DFT results

| Crystal | Space group | Functional | Result |
|---|---|---|---|
| cubic LiNbPtCd | F-43m, cubic | PBEsol+DMFT | theoretical band gap E_g 0.52 eV |
| tetragonal NiCuZnAl | P4mm, tetragonal | DFT (r2SCAN) | (ρλ)_ab 7.750 10⁻¹⁶ Ω m²; ρ × λ parallel to the c axis 8.161 10⁻¹⁶ Ω m² |